Calculated properties

Sn-doped (21-31) twin boundary in hcp Ru, segregant areal density 1.07 nm^-2; GGA-PBEsol (remark: the same calculation in r2SCAN missed its lab check); minimum segregation energy over all sites, relative to the most stable bulk Ru site (negative if bound): -1.24 eV
H diffusion along the coincidence interface of Ru(0001) with N-terminated TiN(111), matched at 16:13 surface cells, rotated by 13.9°, TiN strained by 0.3% and 0.3%; r²SCAN (remark: this method missed its lab check; an idealized interface); segregation energy, E_seg, with respect to the most stable bulk site in Ru (negative for attraction): 0.03 eV